DFT results

formula & space group & case & functional & result \\
\hline
tetragonal Sr₂ZnMoO₆ & - & - & DFT (r2SCAN) & calculated lowest direct bandgap 2.759 eV \\
ScInAl₂N₄ & P-4m2, no. 115 & at 10 GPa & vdW-DF-cx & calculated lowest direct bandgap 2.424 eV \\
Li2Nb2Se3S & P3m1 & - & DFT (PBEsol) & formation energy per atom -1.2 eV/atom \\
BaCaSe₆ & Amm2, no. 38 & - & DFT (PBEsol) & mean atomic volume 29 Å3/atom \\